{"compound": "Mn at the Σ13 (510)[001] STGB in fcc Cu", "system": "1 solute atom per 0.98 nm²", "method": "RPBE", "remark": "the same calculation in r2SCAN missed its lab check", "segregation energy from a substitutional site in bulk Cu (negative if bound) (most stable site) [eV]": -0.39}